Calculated properties

Task: estimate the MS0 result for CsCaHClF in #47 (remark: doubtful: the cell and its end members may not have kept one structure).
Answer: formation energy referenced to the P4/mmm phases of CsCaHF<sub>2</sub> and CsCaHCl<sub>2</sub> 49.98 meV atom⁻¹